DFT results

Ag at the (10-11)[1-210] symmetric tilt grain boundary of hcp Ru, substituting on the most open Ru site, one solute atom per 0.66 nm² by r2SCAN (remark: this method missed its lab check) => energy of the segregated solute minus that of the solute on a substitutional site in bulk Ru -0.32 eV